| Compound | Method | Stretched Ti-O bond length in the TS geometry (bond breaking) [Å] | ν_imag of the transition state (magnitude, slab frozen) [1/cm] | q_Bader(ads) at the TS [e] | Zero-point energy correction to the forward activation energy [eV] |
|---|---|---|---|---|---|
| the reaction Ti(CH3CH(CH3)O)4(NH2)* → Ti(CH3CH(CH3)O)3(NH2)* + CH3CH(CH3)O* on N/Ti-terminated TiN(100) | rev-vdW-DF2 | 3.50 | 24 | -1.13 | -0.04 |
| reaction Ti(CH3CH(CH3)O)2* → Ti(CH3CH(CH3)O)* + CH3CH(CH3)O* on Si-terminated C49-TiSi2(021) (axes a < c < b) | rev-vdW-DF2 | 2.75 | 42 | 0.10 | -0.02 |